We ran LAK with a full core hole on r2SCAN geometries on an O atom (of a hydroxyl; neighbours Ga at 1.92 Å (which has 4 O), Ga at 1.99 Å (5 O); H at 0.981 Å; 0.98 Å from the defect) at interstitial H (charge +1; as a hydroxyl; nearest metals Ga at 2.4 Å, Ga at 2.4 Å, Ga at 2.7 Å, Ga at 2.8 Å and Ga at 3.2 Å) in amorphous oxide with a metal composition of In:Ga:Zn = 1:2:1 (remark: such values missed their lab check; a learned potential made the glass; includes a lasting rearrangement of the glass) and found that its ΔE_onset (O K-edge XAS, relative to the same atom without the defect) is 0.92 eV and its defect-induced shift of the same atom's O K-edge absorption centroid is 0.79 eV. We ran r2SCAN ΔSCF on HSE06 geometries on a Si atom (bonded to 4 O at 1.58 to 1.65 Å; 3.1 Å from the defect's centre; 4.7 Å into the amorphous SiO2 from the interface) at interstitial H (charge +1; 5.1 Å into the amorphous SiO2 from the interface) in a stack of SiO2 film on the Si(111) substrate (remark: atoms' shifts narrowly missed their lab check; one small model of the interface; the frozen core made Si's shifts 12% too large in test molecules) and found that its Si 2p core-level shift relative to the same atom in the defect-free structure is 0.76 eV.